Calculated properties

Q: What does r²SCAN give for the (0 0 1) surface plane of Mo2Pd3 (I4/mmm, No. 139)?
A: The surface energy per unit area is 1.5 J/m^2.

Task: estimate the r²SCAN+U result for V6O13 (C2/m, No. 12) (remark: the magnetic order is undecided).
Answer: largest local moment 0.80 Bohr magnetons, μ_0M_s 0.21 T, modulus of the electron spin polarization P(EF) 100 % and energy gain of the FM state over the most stable alternative spin configuration 1 meV per magnetic atom

Task: estimate the r²SCAN result for the He interstitial in Y4C7 (P21/c, No. 14).
Answer: binding energy Eb of one inserted He atom -1.23 eV, relaxation volume of one He interstitial 4.7 Å^3 and net cell magnetic moment change ΔM for one added He atom 0.00 Bohr magnetons

Task: estimate the r²SCAN result for Pm15YSe8O48 (P1, No. 1).
Answer: V/N 13 Å^3/atom

Task: estimate the HSE result for CaInIO6 (P-31c, No. 163).
Answer: calculated E_gap 4.3 eV

In experiments on CaGeO3 (perovskite, Pnma), the shear modulus is 109 GPa (isotropic aggregate value).
Q: What does r²SCAN give for CaGeO3 wollastonite (P-1)?
A: The shear modulus is 41 GPa and the Young's modulus E is 107 GPa.

Q: What does r²SCAN give for Ca3PdGe3 (C2/m, No. 12)?
A: The total magnetic moment per atom is 0.0 μB per atom.

Q: What does LDA give for the C interstitial in ordered TiGe0.5Si1.5 (C2221, No. 20)?
A: The binding energy Eb of one inserted C atom is -2.20 eV, the relaxation volume of one C interstitial is 2.5 Å^3 and the net cell magnetic moment change ΔM for one added C atom is 0.00 Bohr magnetons.

Experimentally, Al0.8Ga0.2Sb (alloy, F-43m) has a band gap of 1.49 eV (300 K, cast ingot, p-type 8.6e17 to 2.8e18 cm-3, optical).
Task: estimate the HSE result for GaAl4Sb5 (Imm2).
Answer: calculated E_gap 1.6 eV

Q: What does HSE give for Cu2Al2Se3S (C2)?
A: The total magnetic moment per atom is 0.0 μB per atom.

Q: What does r²SCAN+rVV10 give for Ba6Mn5O16 (Cmce, No. 64)?
A: The total magnetic moment per atom is 0.0 μB per atom.

Task: estimate the r²SCAN result for Zr2B (R-3m, No. 166).
Answer: mass per unit volume 6.28 g/cm^3, E_compound − E_competing phases 32 meV atom⁻¹, E_coh 6.36 eV atom⁻¹ and density of states at the Fermi level 0.53 per eV per atom

Task: estimate the HSE result for Ba7PbTa32O88 (P312, No. 149).
Answer: calculated E_gap 4.3 eV

Q: What does r²SCAN give for ordered Hg0.5Cd0.5O (C2/m, No. 12)?
A: The energy required to liberate one O2 molecule is 1.80 eV per molecule and the mass of O2 liberated in step 1 per unit mass of starting material is 4.6 %.

Q: What does DD-r²SCANH with spin-orbit coupling give for orthorhombic Y2W3O12?
A: The DD-r2SCANH minimum direct gap minus fundamental gap is 0.06 eV.

Q: What does HSE give for Bi7AlV24O72 (C2)?
A: The calculated smallest valence-to-conduction band separation at the same k-point is 3.71 eV and the bandgap calculated with spin–orbit coupling (SOC) is 3.53 eV.

Task: estimate the r²SCAN result for NaTa3O8 (C2/c).
Answer: compression modulus 128 GPa

Q: What does HSE give for Mg26HgSe27 (Fm-3m, No. 225)?
A: The bandgap calculated with spin–orbit coupling (SOC) is 2.13 eV, the mass per unit volume is 4.43 g/cm^3 and the E_compound − E_competing phases is 31 meV atom⁻¹.

Task: estimate the r²SCAN result for Mo3B (Cmcm, No. 63).
Answer: formation enthalpy -0.2 eV atom⁻¹

Task: estimate the r²SCAN result for the (3 1 1) surface plane of Nb2Ir6B (Fm-3m, No. 225).
Answer: surface energy per unit area 2.4 J/m^2

Q: What does r²SCANh give for AuSi31 (Cm)?
A: The total magnetic moment per atom is 0.0 μB per atom.

Task: estimate the r²SCAN+rVV10 result for AlS (P63/mmc).
Answer: V/N 22 Å^3/atom

Q: What does r²SCAN give for the (1 0 5) surface plane of ordered Ta0.4Nb0.6 (I4/mmm, No. 139)?
A: The surface energy per unit area is 2.4 J/m^2.

Q: What does r²SCAN+rVV10 give for Zn3SeS2 (P3m1, No. 156)?
A: The formation enthalpy is -0.9 eV atom⁻¹.

Q: What does r²SCAN give for Ti3Mo2Si3 (Amm2, No. 38) (remark: the magnetic order is undecided)?
A: The total magnetic moment per atom is 0.0 μB per atom.

Q: What does optB86b-vdW give for DyAsTe (Pnma, No. 62) (remark: 4f moments left out)?
A: The total magnetic moment per atom is 0.0 μB per atom.

Q: What does an optimally tuned hybrid (PBE-based) give for Tl3AsO4 (P63, No. 173)?
A: The SR exact-exchange weight from optimal tuning is 23.4 % and the Wannier function spread (tuning orbital) is 5.82 Å².

Task: estimate the r²SCAN result for NbVW2 (Immm).
Answer: formation enthalpy 0.0 eV atom⁻¹

Task: estimate the r²SCANh result for Ag11CuAl12Se12S12 (P1, No. 1).
Answer: calculated E_gap 2.6 eV

Q: What does r²SCAN give for Co8Ni23Pd (P4/mmm, No. 123) (remark: the magnetic order is undecided)?
A: The total magnetic moment per atom is 1.0 μB per atom.

Q: What does r²SCAN give for Ti3WMo2B4 (Pm, No. 6)?
A: The V/N is 11 Å^3/atom.

Q: What does r²SCAN give for Ti4NH (I41md, No. 109)?
A: The compression modulus is 155 GPa.